First-principles data

We ran MS0 on TiVCo2Sb2 (space group P-4m2) and found that its V/N is 16.4 Å³ per atom.
We ran r²SCAN+SOC on Zr3HfTi2Ge2Si (space group Amm2) and found that its DOS near E_F (about ±0.4 eV) is 0.621 states/eV per atom and its excess enthalpy over a mechanical mixture of P-62m Zr3Ti3Ge2Si and P-62m Zr3Hf3Ge2Si is 7.151 meV per atom.